Relaxed structures from a DFT study of the reaction Si-CH3 + HBr → Si-Br + CH4 of one molecule with one Si-CH3 bond in hydrogenated amorphous silicon carbide (SiC:H) with 42% H (modelled as Si40C44H60)

They can include metastable forms, forms that only their symmetry keeps from distorting, and reference structures, such as a clean host or a free molecule. Many lattices were held, and may come from another functional. Learned potentials proposed many of the starting structures, and made any amorphous part.

A cell of the film with the gas or its products, at a minimum along the reaction's path (1 Br, 44 C, 61 H and 40 Si atoms), relaxed in r2SCAN+rVV10:
146
Lattice="11.5108 0.0147 0.3365 0.017 11.3964 0.351 0.337 0.3487 11.2962" pbc="T T T"
C 2.793 0.736 0.299
H 7.398 1.242 0.342
H 0.644 6.448 0.268
Si 1.051 1.419 0.46
H 10.487 3.672 0.52
H 2.685 4.181 0.487
H 6.598 8.038 0.509
C 3.709 3.796 0.553
H 8.866 6.195 0.581
C 7.992 0.492 0.911
C 11.098 0.278 1.01
Si 10.322 8.051 0.956
H 5.324 10.133 1.091
Si 9.584 1.445 1.255
H 6.798 5.473 1.441
C 9.392 6.547 1.479
H 3.983 3.751 1.612
H 10.129 5.765 1.718
Si 1.67 8.886 1.697
C 0.975 2.475 2.022
H 1.673 3.32 2.061
C 5.226 10.494 2.122
H 1.903 5.68 2.22
Si 6.695 0.155 2.274
H 7.748 4.292 2.345
H 4.702 6.672 2.271
Si 3.54 11.402 2.252
H 6.697 8.453 2.36
C 11.221 8.868 2.43
H 6.172 1.547 2.48
H 11.486 2.91 2.511
C 7.127 5.193 2.453
H 9.6 1.914 2.673
Si 2.309 7.024 2.706
H 8.281 8.98 2.781
Si 8.272 6.631 2.928
C 2.744 9.839 2.922
Si 11.003 10.643 2.872
H 6.24 4.929 3.023
H 3.747 2.238 3.078
C 4.179 7.179 3.098
C 7.466 8.313 3.126
Si 4.415 9.097 3.202
C 3.326 1.244 3.272
H 9.622 10.8 3.381
Si 1.478 1.437 3.553
H 11.413 4.966 3.799
C 0.628 11.138 4.018
H 3.825 0.857 4.169
C 1.227 7.704 4.185
Si 10.87 8.068 4.199
H 4.114 4.779 4.293
H 1.888 5.047 4.309
C 7.273 11.017 4.35
C 9.38 6.63 4.439
Si 1.794 9.666 4.492
H 8.307 11.333 4.489
H 0.636 3.403 4.649
H 6.647 0.233 4.681
H 8.566 3.69 4.734
Si 4.512 6.171 4.685
Si 6.915 9.204 4.715
H 6.464 4.767 4.939
Si 10.465 5.233 4.921
C 5.067 9.248 4.939
H 10.032 2.748 5.003
H 9.778 0.412 5.072
C 1.228 2.584 5.067
H 2.226 3.026 5.209
Si 1.596 6.19 5.2
C 9.51 3.663 5.296
C 6.276 5.758 5.37
H 4.805 8.281 5.399
H 4.51 0.334 5.81
Si 7.986 6.575 5.791
C 10.587 9.141 5.762
Si 10.999 11.017 5.76
C 3.199 6.59 6.065
C 7.565 8.313 6.263
H 5.969 5.516 6.401
C 11.483 5.911 6.401
C 2.513 9.796 6.388
Si 4.392 10.257 6.352
H 8.26 11.473 6.521
Si 0.587 2.11 6.783
H 3.43 5.854 6.852
Si 9.072 9.143 6.889
Si 11.397 7.776 6.984
Si 2.326 8.025 7.006
C 11.536 0.325 7.061
Si 9.188 3.771 7.126
C 8.453 5.533 7.359
C 8.472 10.892 7.423
H 5.396 7.138 7.521
H 8.132 2.808 7.553
Si 0.278 4.899 7.606
H 1.731 4.566 7.698
H 7.432 5.257 7.672
Si 6.389 8.22 7.726
H 3.783 0.383 7.925
H 6.386 1.045 7.935
C 5.495 9.85 7.861
Si 1.522 10.756 7.852
C 10.803 3.332 8.017
C 10.009 8.083 8.218
H 4.526 2.798 8.44
Si 6.883 11.034 8.421
Si 9.97 11.393 8.419
C 2.838 0.275 8.473
Si 2.174 2.032 8.582
Si 8.889 6.719 8.761
C 2.72 7.77 8.814
H 4.861 9.814 8.759
H 2.564 6.696 8.999
H 3.786 7.954 8.995
C 3.688 3.007 9.118
H 3.531 4.093 9.122
H 11.551 5.766 9.131
C 7.339 7.651 9.271
Si 10.407 9.424 9.443
C 0.641 10.037 9.41
C 9.927 0.884 9.676
H 6.651 6.932 9.742
Si 10.689 2.603 9.787
C 0.916 2.004 9.93
Br 7.01 4.072 9.948
H 9.419 5.975 9.932
Si 1.687 8.674 10.091
C 7.24 10.651 10.198
H 11.48 6.965 10.481
H 4.792 11.016 10.464
Si 7.705 8.892 10.634
Si 3.338 11.165 10.603
H 6.385 11.024 10.762
Si 11.588 11.681 10.772
Si 4.162 2.52 10.905
C 0.499 7.535 10.908
H 5.542 1.966 10.97
Si 8.789 11.222 11.048
C 9.496 9.395 11.108
C 2.774 9.521 11.304
C 10.078 3.325 11.412
H 9.125 3.854 11.39
H 6.815 4.095 11.363
H 4.68 4.891 11.36
H 3.704 8.941 11.461

A cell of the film with the gas or its products, at a minimum along the reaction's path (1 Br, 44 C, 61 H and 40 Si atoms), relaxed in r2SCAN+rVV10:
146
Lattice="11.5108 0.0147 0.3365 0.017 11.3964 0.351 0.337 0.3487 11.2962" pbc="T T T"
C 3.016 0.781 0.175
H 0.658 6.45 0.249
H 7.5 1.219 0.381
Si 1.196 1.439 0.364
H 10.358 3.745 0.44
H 6.611 8.07 0.496
H 3.189 4.018 0.621
H 8.895 6.174 0.591
C 8.09 0.447 0.92
Si 10.329 8.05 0.943
C 11.233 0.281 0.966
H 4.5 5.146 0.998
H 5.393 10.102 1.081
Si 9.675 1.431 1.217
C 3.917 4.31 1.382
H 6.926 5.303 1.434
C 9.417 6.543 1.483
H 4.594 3.487 1.595
H 10.168 5.776 1.726
Si 1.657 8.912 1.688
C 1.082 2.476 1.934
H 0.075 2.894 2.038
H 1.774 3.321 1.995
C 5.297 10.477 2.108
H 1.762 5.768 2.208
Si 3.641 11.426 2.195
Si 6.78 0.122 2.27
H 3.396 4.59 2.292
H 4.707 6.699 2.28
H 6.681 8.393 2.363
C 11.214 8.878 2.423
H 6.255 1.511 2.471
H 7.783 4.226 2.512
C 7.181 5.146 2.491
H 9.715 1.933 2.622
Si 2.291 7.061 2.7
H 8.263 8.957 2.741
Si 11.054 10.665 2.838
Si 8.291 6.608 2.93
C 2.777 9.88 2.871
H 6.252 4.948 3.017
H 3.801 2.247 3.074
C 4.166 7.188 3.101
C 7.467 8.282 3.115
C 3.381 1.248 3.229
Si 4.433 9.104 3.184
H 9.673 10.89 3.315
Si 1.528 1.441 3.494
H 11.409 4.942 3.79
C 0.659 11.152 3.994
H 3.866 0.831 4.12
C 1.241 7.746 4.18
Si 10.875 8.08 4.194
H 4.118 4.786 4.337
H 1.905 5.085 4.271
C 7.33 10.979 4.349
C 9.393 6.628 4.445
Si 1.831 9.693 4.46
H 8.373 11.264 4.489
H 0.63 3.396 4.567
H 6.721 0.213 4.677
H 8.557 3.705 4.736
Si 4.517 6.183 4.691
Si 6.933 9.178 4.705
H 6.456 4.767 4.933
Si 10.47 5.227 4.916
C 5.084 9.252 4.92
H 9.807 0.426 5.041
C 1.24 2.595 4.997
H 10.013 2.746 4.995
H 2.224 3.065 5.148
Si 1.609 6.216 5.18
C 9.499 3.663 5.299
C 6.279 5.756 5.37
H 4.804 8.292 5.384
Si 11.021 11.022 5.73
H 4.537 0.344 5.781
Si 7.99 6.555 5.8
C 10.594 9.152 5.75
C 3.205 6.604 6.059
C 7.577 8.297 6.258
Si 4.422 10.267 6.328
H 5.971 5.512 6.401
C 11.499 5.917 6.378
C 2.542 9.807 6.361
H 8.296 11.458 6.494
Si 0.591 2.114 6.711
H 3.424 5.865 6.846
Si 9.085 9.131 6.875
C 11.562 0.328 7.026
Si 11.408 7.778 6.967
Si 2.341 8.04 6.991
Si 9.185 3.758 7.132
C 8.443 5.509 7.377
C 8.51 10.879 7.395
H 5.391 7.148 7.508
H 8.152 2.791 7.599
Si 0.284 4.901 7.58
H 1.738 4.595 7.674
H 7.437 5.21 7.729
Si 6.396 8.216 7.714
H 6.463 1.049 7.83
C 5.527 9.86 7.831
Si 1.549 10.761 7.812
H 3.815 0.373 7.856
C 10.828 3.323 7.976
C 10.016 8.056 8.205
H 4.266 3.509 8.313
C 2.879 0.294 8.424
Si 6.924 11.039 8.38
Si 10.004 11.38 8.389
Si 2.171 2.045 8.488
H 4.897 9.837 8.729
Si 8.883 6.701 8.761
C 2.742 7.783 8.8
H 2.614 6.704 8.974
H 3.803 7.992 8.984
C 3.529 3.212 9.07
H 11.526 5.751 9.111
C 7.335 7.642 9.266
Si 10.428 9.411 9.411
C 0.666 10.029 9.359
H 5.198 1.201 9.536
H 3.07 4.117 9.483
C 9.971 0.864 9.649
Si 10.724 2.582 9.742
H 6.649 6.922 9.746
C 0.962 1.986 9.865
H 9.364 5.938 9.947
Si 1.679 8.662 10.063
C 7.268 10.67 10.169
Si 4.464 2.199 10.322
H 4.783 10.648 10.408
H 11.464 6.945 10.479
Si 3.392 11.093 10.538
Si 7.717 8.9 10.611
Br 6.365 3.416 10.715
H 6.411 11.04 10.732
Si 11.639 11.668 10.732
C 0.497 7.526 10.887
Si 8.829 11.213 11.026
C 9.517 9.385 11.074
C 10.053 3.299 11.336
H 9.033 3.696 11.274
C 2.717 9.529 11.296
H 3.65 8.959 11.475

A cell of the film after the reaction, with the volatile product taken out (1 Br, 43 C, 57 H and 40 Si atoms), relaxed in r2SCAN+rVV10:
141
Lattice="11.5108 0.0147 0.3365 0.017 11.3964 0.351 0.337 0.3487 11.2962" pbc="T T T"
C 2.87 0.693 0.292
H 0.679 6.37 0.286
H 7.416 1.131 0.38
Si 1.094 1.37 0.453
H 10.199 3.71 0.457
H 6.627 7.947 0.546
H 8.927 6.084 0.63
Br 4.211 3.9 0.755
C 8.021 0.381 0.938
C 11.142 0.22 1.018
Si 10.348 7.969 0.983
H 5.353 10.037 1.117
Si 9.594 1.372 1.249
H 6.943 5.226 1.453
C 9.438 6.462 1.525
Si 1.683 8.817 1.72
H 10.19 5.701 1.783
C 1.03 2.425 2.007
H 1.762 3.245 2.024
C 5.254 10.405 2.146
H 1.896 5.61 2.227
H 4.712 6.592 2.291
Si 3.581 11.332 2.271
H 6.687 8.324 2.399
H 6.209 1.443 2.512
H 11.551 2.89 2.478
C 7.186 5.075 2.514
C 11.233 8.804 2.454
H 7.784 4.153 2.55
H 9.631 1.879 2.652
Si 2.315 6.946 2.72
Si 6.745 11.45 2.657
H 8.268 8.889 2.782
C 2.764 9.772 2.936
Si 11.026 10.583 2.884
H 6.249 4.881 3.027
Si 8.296 6.534 2.961
H 3.771 2.171 3.068
C 4.185 7.096 3.117
C 7.473 8.211 3.151
Si 4.429 9.012 3.223
C 3.352 1.18 3.281
H 9.645 10.761 3.382
Si 1.502 1.376 3.551
H 11.407 4.863 3.832
C 0.645 11.073 4.033
H 3.846 0.798 4.183
C 1.24 7.632 4.204
Si 10.881 7.992 4.227
H 4.116 4.694 4.316
H 1.893 4.976 4.315
C 7.301 10.909 4.381
C 9.39 6.546 4.481
Si 1.811 9.595 4.507
H 8.338 11.214 4.519
H 0.629 3.325 4.648
Si 4.519 6.083 4.704
Si 6.929 9.101 4.743
H 8.555 3.615 4.769
H 10.015 2.662 5.033
H 6.466 4.68 4.952
Si 10.466 5.144 4.956
C 5.08 9.157 4.96
H 9.791 0.332 5.095
C 1.235 2.515 5.066
H 6.699 11.53 5.062
H 2.225 2.973 5.208
Si 1.605 6.113 5.215
C 9.496 3.577 5.335
C 6.278 5.665 5.396
H 4.809 8.192 5.419
H 4.532 0.246 5.827
Si 7.986 6.475 5.831
C 10.598 9.064 5.792
Si 11.015 10.94 5.776
C 3.206 6.507 6.085
C 7.574 8.216 6.297
H 5.969 5.412 6.424
C 11.496 5.826 6.423
C 2.529 9.715 6.407
Si 4.41 10.17 6.371
H 8.273 11.375 6.544
Si 0.595 2.033 6.78
H 3.432 5.768 6.871
Si 9.081 9.048 6.918
Si 11.407 7.688 7.009
Si 2.339 7.941 7.028
C 11.554 0.247 7.075
Si 9.182 3.677 7.166
C 8.442 5.429 7.408
C 8.486 10.798 7.447
H 5.397 7.047 7.543
H 8.143 2.716 7.639
Si 0.277 4.816 7.63
H 1.731 4.503 7.743
H 7.434 5.136 7.758
Si 6.393 8.123 7.756
H 3.802 0.315 7.925
C 5.507 9.759 7.884
Si 1.542 10.68 7.863
H 6.397 0.949 7.966
C 10.817 3.241 8.021
C 10.018 7.976 8.248
H 4.48 2.986 8.422
Si 6.898 10.938 8.446
Si 9.991 11.295 8.433
Si 2.18 1.967 8.575
Si 8.887 6.616 8.796
C 2.746 7.694 8.837
H 4.871 9.73 8.779
C 2.876 11.612 8.83
H 2.604 6.621 9.038
H 3.811 7.889 9.01
C 3.645 3.013 9.136
H 11.515 5.672 9.157
H 3.353 4.061 9.269
C 7.337 7.546 9.306
C 0.667 9.956 9.421
Si 10.431 9.329 9.459
C 9.948 0.782 9.689
Si 10.694 2.508 9.781
H 6.652 6.825 9.785
C 0.931 1.934 9.931
H 9.368 5.85 9.979
Si 1.712 8.598 10.11
C 7.26 10.551 10.221
H 11.511 6.89 10.503
H 4.814 10.909 10.452
Si 3.365 11.088 10.601
H 5.665 1.859 10.682
Si 7.723 8.791 10.661
Si 4.276 2.38 10.805
H 6.407 10.92 10.792
Si 11.613 11.601 10.784
C 0.529 7.459 10.933
C 9.519 9.298 11.123
Si 8.812 11.12 11.068
H 8.914 3.565 11.236
C 9.953 3.223 11.346
C 2.787 9.463 11.326
H 3.72 8.891 11.494

A cell of the film with the gas or its products, at a minimum along the reaction's path (1 Br, 44 C, 61 H and 40 Si atoms), relaxed in r2SCAN+rVV10:
146
Lattice="11.4474 0.0899 0.2457 0.0923 10.924 -0.1013 0.2457 -0.1011 11.2469" pbc="T T T"
C 1.936 2.475 0.149
Si 3.074 0.962 0.224
H 6.3 9.406 0.332
H 2.827 9.472 0.313
C 2.172 10.354 0.364
C 3.393 5.408 0.476
H 5.388 0.518 0.948
Si 5.168 5.875 0.945
C 8.625 8.072 0.94
Si 10.474 8.655 0.938
C 10.597 2.042 1.018
H 7.364 2.731 1.025
C 9.5 5.035 0.978
H 10.506 5.428 1.179
H 4.901 7.306 1.182
H 11.286 7.475 1.347
Si 9.546 0.54 1.493
C 4.502 0.921 1.455
H 2.914 5.39 1.469
Si 0.75 2.471 1.66
H 5.333 3.681 1.794
H 4.774 1.882 1.896
Si 1.207 10.335 1.95
H 9.043 4.84 1.962
H 1.811 8.001 2.052
H 7.077 9.98 2.119
C 10.795 10.098 2.111
H 4.281 0.232 2.28
H 7.25 1.058 2.346
H 0.71 3.794 2.341
C 5.581 4.624 2.308
H 6.668 4.583 2.461
H 5.455 8.088 2.601
Si 7.711 8.747 2.62
C 2.06 8.828 2.735
H 3.154 8.927 2.663
C 1.323 1.115 2.82
C 8.251 1.133 2.784
H 6.471 6.685 2.794
H 8.473 2.203 2.886
H 2.376 1.333 3.036
C 6.283 7.685 3.187
H 10.701 7.882 3.468
H 8.61 6.176 3.6
H 3.355 5.166 3.729
H 1.808 8.496 3.741
H 0.812 1.187 3.784
Si 10.434 9.3 3.8
H 4.36 2.076 3.96
H 7.869 3.546 4.024
Si 4.71 4.576 3.969
H 0.76 6.834 4.012
H 10.579 4.362 4.091
H 2.836 10.166 4.062
C 8.639 9.388 4.157
Si 8.268 0.428 4.539
H 10.555 1.5 4.543
H 5.316 9.798 4.534
C 4.548 2.846 4.715
C 8.741 6.264 4.687
Si 5.582 7.396 4.908
C 0.403 6.509 4.987
H 4.172 7.889 4.982
C 7.697 3.519 5.106
Si 10.431 5.428 5.135
H 0.858 9.904 5.078
C 5.59 5.592 5.265
Br 2.919 10.776 5.349
C 9.829 1.364 5.35
H 1.894 2.498 5.368
Si 8.433 7.958 5.444
H 1.197 5.934 5.466
C 11.289 9.634 5.468
Si 6.147 2.536 5.638
Si 7.407 5.282 5.572
C 6.745 0.743 5.749
H 2.723 5.304 5.816
Si 5.928 9.978 5.877
Si 3.162 2.861 6.045
Si 9.208 3.01 6.092
C 6.701 8.211 6.154
H 8.209 9.964 6.245
Si 11.342 7.995 6.404
Si 10.397 10.941 6.486
C 3.091 4.63 6.59
C 10.263 4.55 6.79
Si 4.852 5.032 6.921
C 9.58 7.727 6.952
C 8.739 10.403 7.076
H 0.863 2.76 7.29
C 5.764 3.39 7.324
H 4.312 8.943 7.341
C 4.901 9.862 7.421
Si 7.546 0.921 7.456
H 2.495 4.758 7.493
C 7.632 5.662 7.454
H 1.686 6.903 7.463
H 4.201 10.672 7.595
C 3.386 1.938 7.742
C 8.487 2.522 7.664
C 0.959 7.694 7.685
H 2.883 0.971 7.823
Si 9.383 6.035 7.767
Si 6.62 7.265 7.847
H 1.555 8.598 7.875
H 4.061 7.075 8.036
Si 7.323 3.94 8.138
Si 11.462 3.916 8.109
H 0.417 0.642 8.205
C 4.955 6.452 8.165
Si 8.903 8.975 8.176
C 10.83 0.401 8.343
H 0.84 4.969 8.299
H 2.75 2.589 8.367
Si 5.091 2.203 8.612
Si 9.702 1.836 8.866
H 2.084 10.123 8.907
C 6.469 0.805 8.998
Si 5.947 9.941 8.96
C 7.318 8.593 9.117
H 4.896 6.05 9.185
H 2.698 4.26 9.468
C 9.936 6.319 9.615
Si 11.591 7.396 9.596
Si 10.212 10.087 9.614
C 10.851 3.036 9.731
H 10.433 5.365 9.864
H 3.878 0.719 10.105
H 1.115 6.466 10.114
H 5.03 9.668 10.096
Si 7.975 1.164 10.232
H 6.628 6.364 10.198
Si 1.301 10.268 10.165
C 5.043 3.101 10.281
Si 6.797 3.942 10.36
Si 0.566 1.732 10.488
C 11.429 9.027 10.507
Si 3.323 3.771 10.723
H 5.238 2.292 10.996
C 6.926 5.703 11.024
Si 7.88 9.071 10.978
C 8.955 10.668 10.996
C 7.968 2.756 11.239
H 3.174 6.151 11.196
Si 8.782 6.267 11.301
Si 9.82 3.271 11.374

A cell of the film with the gas or its products, at a minimum along the reaction's path (1 Br, 44 C, 61 H and 40 Si atoms), relaxed in r2SCAN+rVV10:
146
Lattice="11.4474 0.0899 0.2457 0.0923 10.924 -0.1013 0.2457 -0.1011 11.2469" pbc="T T T"
C 1.933 2.482 0.136
Si 3.07 0.967 0.225
H 6.289 9.414 0.321
H 2.824 9.48 0.316
C 2.167 10.361 0.36
C 3.389 5.41 0.467
Si 5.163 5.877 0.939
C 8.616 8.077 0.932
Si 10.47 8.66 0.935
H 5.37 0.502 0.97
C 10.59 2.048 1.004
H 7.364 2.735 1.017
C 9.495 5.04 0.969
H 10.501 5.433 1.171
H 4.898 7.306 1.179
H 11.276 7.477 1.343
Si 9.544 0.544 1.486
C 4.488 0.928 1.465
H 2.908 5.392 1.459
Si 0.742 2.484 1.643
H 5.344 3.681 1.782
H 4.774 1.894 1.887
H 9.039 4.841 1.953
H 1.868 8.003 2.046
Si 1.209 10.339 1.954
H 7.072 9.986 2.111
C 10.789 10.104 2.105
H 4.247 0.261 2.302
H 7.246 1.064 2.343
H 0.697 3.813 2.312
C 5.581 4.623 2.301
H 6.668 4.591 2.457
H 5.441 8.103 2.601
Si 7.705 8.753 2.612
C 2.054 8.842 2.732
H 3.136 9.022 2.726
C 1.306 1.132 2.802
C 8.249 1.139 2.777
H 6.452 6.694 2.781
H 8.471 2.208 2.88
H 2.361 1.338 3.021
C 6.271 7.693 3.178
H 10.695 7.885 3.464
H 8.607 6.178 3.592
H 3.348 5.142 3.716
H 1.768 8.525 3.732
H 0.789 1.204 3.762
Si 10.432 9.305 3.792
H 4.383 2.059 3.956
H 7.867 3.548 4.019
Si 4.706 4.564 3.959
H 0.763 6.842 4.01
H 10.58 4.366 4.085
C 8.634 9.391 4.15
Si 8.271 0.432 4.532
H 10.556 1.503 4.542
H 5.352 9.797 4.519
C 4.56 2.832 4.711
C 8.737 6.266 4.679
Si 5.595 7.397 4.902
C 0.401 6.515 4.983
H 4.17 7.906 4.991
C 7.696 3.524 5.101
Si 10.43 5.432 5.128
H 0.849 9.912 5.057
H 3.323 9.362 5.157
Br 2.913 10.751 5.159
C 9.828 1.368 5.347
C 5.576 5.593 5.255
H 1.956 2.324 5.397
Si 8.436 7.96 5.436
H 1.194 5.942 5.467
C 11.283 9.639 5.464
Si 6.155 2.534 5.636
Si 7.403 5.286 5.567
C 6.754 0.746 5.745
H 2.707 5.243 5.767
Si 5.95 9.982 5.869
Si 3.196 2.813 6.064
Si 9.207 3.014 6.088
C 6.704 8.208 6.15
H 8.214 9.967 6.237
Si 11.338 8.002 6.398
Si 10.395 10.943 6.483
C 3.075 4.592 6.562
C 10.261 4.554 6.783
Si 4.837 5.021 6.909
C 9.577 7.729 6.946
C 8.738 10.403 7.072
H 0.865 2.766 7.278
C 5.762 3.389 7.32
H 4.325 8.933 7.33
C 7.628 5.664 7.448
C 4.895 9.865 7.393
Si 7.549 0.923 7.453
H 2.47 4.735 7.456
H 1.685 6.909 7.459
H 4.179 10.665 7.535
C 8.486 2.526 7.659
C 0.958 7.7 7.679
H 2.904 0.956 7.816
C 3.406 1.923 7.762
Si 9.38 6.038 7.761
Si 6.613 7.261 7.842
H 1.549 8.606 7.873
H 4.049 7.072 8.021
Si 7.32 3.943 8.133
Si 11.461 3.92 8.101
C 4.941 6.445 8.149
H 0.416 0.637 8.198
Si 8.897 8.975 8.172
C 10.827 0.402 8.339
H 0.84 4.973 8.29
H 2.766 2.577 8.378
Si 5.098 2.2 8.619
Si 9.702 1.839 8.861
Si 5.934 9.947 8.942
H 2.08 10.124 8.902
C 6.47 0.806 8.993
C 7.306 8.595 9.106
H 4.88 6.047 9.17
H 2.708 4.266 9.452
C 9.932 6.323 9.608
Si 11.588 7.4 9.591
Si 10.208 10.088 9.609
C 10.85 3.042 9.72
H 10.428 5.369 9.858
H 3.887 0.726 10.111
H 1.112 6.468 10.106
H 5.011 9.667 10.071
Si 7.974 1.166 10.226
H 6.621 6.368 10.193
Si 1.3 10.27 10.162
C 5.047 3.105 10.281
Si 6.796 3.947 10.355
Si 0.565 1.734 10.478
C 11.425 9.03 10.502
Si 3.323 3.775 10.712
H 5.239 2.3 11.002
C 6.922 5.707 11.018
Si 7.871 9.076 10.971
C 8.95 10.67 10.989
C 7.966 2.76 11.231
H 3.172 6.156 11.189
Si 8.777 6.272 11.295
Si 9.817 3.276 11.363

A cell of the film with the gas or its products, at a minimum along the reaction's path (1 Br, 44 C, 61 H and 40 Si atoms), relaxed in r2SCAN+rVV10:
146
Lattice="11.4474 0.0899 0.2457 0.0923 10.924 -0.1013 0.2457 -0.1011 11.2469" pbc="T T T"
C 1.943 2.598 0.125
Si 3.082 1.089 0.284
C 3.506 5.397 0.442
H 6.28 9.539 0.386
C 2.165 10.502 0.535
H 2.821 9.623 0.581
H 5.411 0.7 0.966
C 10.603 2.148 1.04
C 9.502 5.113 1.014
Si 5.232 5.913 0.963
C 8.612 8.176 0.998
Si 10.47 8.765 1.033
H 7.374 2.815 1.052
H 10.512 5.497 1.208
H 4.926 7.327 1.239
H 2.067 7.582 1.184
H 3.047 5.279 1.43
H 11.152 7.524 1.416
C 4.528 1.097 1.483
Si 9.578 0.644 1.57
Si 0.735 2.743 1.606
H 5.511 3.726 1.791
H 4.783 2.075 1.891
H 1.298 6.156 1.922
H 9.057 4.908 2.001
H 0.634 4.134 2.112
C 1.801 7.103 2.126
Si 1.221 10.7 2.103
H 7.103 10.078 2.206
C 10.869 10.204 2.247
H 4.326 0.421 2.321
C 5.683 4.673 2.326
H 7.286 1.153 2.416
H 6.766 4.697 2.506
H 2.699 6.944 2.723
H 1.123 7.749 2.666
H 5.46 8.207 2.655
Si 7.73 8.831 2.685
H 6.471 6.79 2.806
C 8.286 1.215 2.859
C 1.28 1.516 2.866
H 8.515 2.281 2.976
H 2.339 1.678 3.102
C 6.285 7.778 3.228
H 8.661 6.265 3.646
H 10.769 7.968 3.608
Br 2.691 9.727 3.571
H 3.41 5.108 3.699
H 0.752 1.619 3.816
Si 10.501 9.387 3.927
H 4.494 2.045 3.952
Si 4.776 4.57 3.964
H 7.924 3.61 4.061
H 10.671 4.479 4.139
C 8.689 9.453 4.225
H 0.931 6.935 4.258
Si 8.3 0.48 4.606
H 10.584 1.52 4.622
H 5.166 9.93 4.613
C 4.626 2.827 4.706
C 8.777 6.337 4.737
Si 5.589 7.429 4.936
H 4.177 7.897 5.045
C 7.745 3.575 5.141
Si 10.478 5.522 5.202
C 0.448 6.591 5.165
H 0.938 9.992 5.241
C 5.617 5.616 5.27
C 9.853 1.414 5.427
H 2.034 2.179 5.42
Si 8.452 8.027 5.504
Si 7.439 5.338 5.602
C 11.357 9.729 5.606
Si 6.204 2.573 5.663
H 2.727 5.184 5.695
H 1.176 6.002 5.725
C 6.771 0.78 5.796
Si 5.892 10.046 5.903
Si 3.247 2.768 6.041
Si 9.239 3.069 6.144
C 6.696 8.274 6.178
H 8.222 10.01 6.32
C 3.092 4.56 6.512
Si 11.365 8.087 6.535
Si 10.32 0.082 6.681
C 10.277 4.614 6.84
Si 4.841 5.039 6.904
C 9.588 7.799 7.027
C 8.757 10.452 7.147
H 0.884 2.824 7.323
C 5.788 3.428 7.334
H 4.325 8.941 7.337
H 2.458 4.71 7.385
C 4.839 9.903 7.422
Si 7.564 0.963 7.502
C 7.643 5.726 7.486
H 4.072 10.657 7.548
H 1.715 7.016 7.588
C 8.498 2.573 7.703
H 2.933 0.963 7.829
C 3.456 1.917 7.755
Si 9.392 6.104 7.824
C 0.981 7.798 7.818
Si 6.6 7.312 7.87
H 4.036 7.088 8.033
H 1.564 8.707 8.015
Si 11.483 3.984 8.146
Si 7.334 3.999 8.156
C 4.932 6.466 8.154
H 0.43 0.684 8.286
H 2.805 2.596 8.334
H 0.875 5.032 8.332
Si 8.893 9.03 8.257
C 10.837 0.459 8.433
Si 5.134 2.225 8.623
Si 9.708 1.902 8.917
C 6.482 0.84 9.03
Si 5.9 10 8.973
H 2.16 10.164 9.083
H 4.876 6.062 9.174
C 7.28 8.657 9.158
H 2.781 4.331 9.397
C 9.951 6.401 9.676
Si 11.604 7.474 9.708
Si 10.219 10.148 9.694
C 10.858 3.115 9.757
H 10.446 5.446 9.925
H 4.987 9.734 10.115
H 3.848 0.768 10.162
H 6.649 6.435 10.217
H 1.11 6.533 10.237
Si 7.985 1.224 10.279
C 5.085 3.133 10.265
Si 1.322 10.344 10.299
Si 6.818 4.007 10.37
Si 0.576 1.809 10.511
C 11.442 9.116 10.613
Si 3.381 3.824 10.657
H 5.271 2.34 10.997
C 6.964 5.771 11.034
Si 7.858 9.166 11.04
C 8.971 10.747 11.068
H 3.253 6.159 11.241
C 7.975 2.827 11.265
Si 8.797 6.356 11.346
Si 9.815 3.354 11.391
